Simulation summary

SiO2/Si(001) (model 3), Si atom (bonded to 2 O at 1.64 to 1.92 Å and 2 Si at 2.35 to 2.38 Å; 4.1 Å from the defect's centre; 0.9 Å into the Si from the interface) at a Si vacancy (charge 0; 0.6 Å into the Si from the interface) in a stack | r2SCAN ΔSCF on HSE06 geometries (remark: atoms' shifts narrowly missed their lab check; one small model of the interface; includes a wider rearrangement of the stack; atoms move off their sites; the frozen core made Si's shifts 12% too large in test molecules) | core-level Si 2p binding-energy shift (relative to the same atom without the defect) 0.21 eV